First-principles data

HSE06 gives a (11-20)-oriented surface of InGaAlSb3 [P3m1] (thickness t = 4.4 Å) an E_vac − E_CBM of 3.55 eV. revTPSS predicts that a (100)-oriented surface of InAl2PAs2 [I-4m2] (thickness t = 8.1 Å) has an E_vac − E_CBM of 4.22 eV. optB88-vdW gives a (10-10)-oriented surface of wurtzite boron nitride (thickness t = 6.6 Å) an E_vac − E_CBM of 1.66 eV. In the lab, BN (cubic, F-43m) shows an electron affinity of -0.3 eV. GGA-PBE predicts that a (110)-oriented surface of Ca4ZnO5 [I4/m] (thickness t = 21.1 Å) has an E_vac − E_CBM of 1.34 eV.